adsorbate-free Ir(111), surface Ir atom (bonded to 9 Ir, and to Mo of the adsorbate; 0.1 Å above the adsorbate-free surface's top heavy atom; one of 2 alike) beside the adsorbed product of the step MoO2Cl* → MoO2* + Cl* (earlier: MoO2Cl2 dissociates at its bond to Cl), surface concentration Γ = 0.98 nm⁻² by PBEsol ΔSCF on r2SCAN+rVV10 geometries (remark: its lab check passed, but had no case like this; the product may have lower forms) -> binding energy of the Ir 4f7/2 photoemission line (zero at the Fermi level, calibrated using one measured line) 60.52 eV, Ir 4f7/2 relative binding energy (substrate line set to zero) -0.29 eV
gaseous (1,3-cyclohexadiene)(methylcyclopentadienyl)iridium (Ir(MeCp)(chd)), Ir atom (bonded to 9 C), isolated gas-phase molecule by HSE06 ΔSCF on r2SCAN+rVV10 geometries (remark: its lab check passed, but lacked some of these elements; its calibration, in a metal, may not carry over; less sure for a transition metal in a compound) -> Ir 4f7/2 photoelectron peak position on a vacuum-referenced binding-energy scale calibrated with one experimental line 66.33 eV